Compound; Space group; Theory; Remark; ΔHf [eV atom⁻¹]; experiment
NaGaH4; F-43m; MACE-MPA-0 (machine-learned potential); -; -0.10; -
tetragonal SrAgF₄; I4/mcm, No. 140; vdW-DF-cx; doubtful: it includes the strain energy of another functional's geometry; -2.58; -
monoclinic Zr₃Au₆Fe₂Co; C2/m, No. 12; r²SCAN; -; -0.06; -
Ta2FeCoCu4; Cmmm; PBEsol; -; -0.01; -
triclinic V₄AlZn₅; P1, No. 1; WC; doubtful: it includes the strain energy of another functional's geometry; -0.02; -
PbSnSeS; C2/m; MACE-MPA-0 (machine-learned potential); -; -0.49; -
rhombohedral KNaPbHgCl₆; R3, No. 146; vdW-DF2; -; -1.49; -
Pb2Sn2SeSTe2; Pm; r²SCAN; -; -0.45; -
NaCoF6; R-3; PBEsol; -; -1.81; -
hexagonal niobium diboride; -; TM; -; -0.83; formation enthalpy = -251 kJ/mol, or -0.8671 eV/atom (298 K)
Ge3Si7; Imm2; HSE06; -; 0.01; -
rhombohedral Hf₃S₅Se; R3, No. 146; LDA; -; -1.65; -
LiBaAgVSe4; I-4; PET-OMat-S (machine-learned potential); -; -0.98; -
orthorhombic ordered KBr₀.₂₅Cl₀.₇₅; Imm2, No. 44; r²SCAN; -; -2.13; -
cubic Be₄TeO₃; P4̄3m, No. 215; WC; doubtful: it includes the strain energy of another functional's geometry; -1.47; -
rhombohedral ordered Cd₀.₆Zn₀.₄Se₀.₂Te₀.₈; R3m, No. 160; r²SCAN; -; -0.58; -
LaGaSi; I41md; r²SCAN; -; -0.81; -
AgCuAu2; Pmm2; PBEsol; -; 0.00; -
trigonal Sn₃S₂Se₂Te₂; P3m1, No. 156; rVV10; -; -0.24; -
GaAl3P2As2; Pmm2; PBEsol; -; -0.46; -
tetragonal HfTaNb₂N₄; P4mm, No. 99; OFR2; -; -1.38; -
tetragonal BaPdPbSi₂; I4mm, No. 107; optB88-vdW; -; -0.32; -
trigonal Sn₃S₂Se₄; P3̄m1, No. 164; TM; doubtful: it includes the strain energy of another functional's geometry; -0.49; -
cubic Sr₂TiAlO₆; Fm3̄m, No. 225; LDA; -; -3.55; -